Formula & Theory & Remark & Reaction energy (each species adsorbed separately) [eV] \\
\hline
the reaction CHCHCH* → C2H2* + CH* on Mo(110) & RPBE//rev-vdW-DF2 & not checked against measurements & -1.22 \\